Calculated properties

[LDA] Ba5Bi2O2 (C2/m, No. 12), (110) slab, 10.3 Å slab (remark: doubtful: it includes the strain energy of another functional's geometry): surface energy = 0.50 J/m2